r2SCAN+rVV10 gives the ligand transfer O* + Hacnac → O-H* + acnac* (acnac = 4-iminopent-2-en-2-olate), which hands acnac to a top Sn atom (originally bonded to 5 O) on bare rutile SnO2(110) (1.29 nm² cell) (remark: sensitive to the slab's thickness) a qTS(Sn) of the reacting atom (Bader) of 2.54 e, a qTS(O) of the reacting atom (Bader) of -1.26 e, a qTS(H) of the reacting atom (Bader) of 0.56 e and a qTS(N) of the reacting atom (Bader) of -1.32 e.